| Compound | Symmetry | System | Functional | Remark | Direction-averaged hole mass m_h (harmonic mean) [m_0] |
|---|---|---|---|---|---|
| SnGeSi₄ | Cm | - | r2SCAN | - | 0.172 |
| KCrS₂O₈ | P-3 | - | HSE06 | doubtful | 6.966 |
| Ba2PbMoO6 | C2/m | - | TASK | doubtful | 0.408 |
| Pb2Cd2SnSe5 | P-1 | at 3 GPa | SG4 | doubtful: the gap is so narrow that the bands may be inverted | 0.325 |